With PBEsol ΔSCF on r2SCAN+rVV10 geometries, we obtain for a C atom (bonded to 3 H and N; C-N 1.46 Å; one of 4 alike) of intact adsorbed HfCp(NMe2)3 on Ru(0001), with a quarter layer of O in hcp hollows (2×2) (coverage 0.99 per nm²) (remark: not checked against measurements) a C 1s CLS (ref.: C bonded to 3 H and N in HfCp(NMe2)3 gas, WF of adsorbate-free surface added) of -0.20 eV.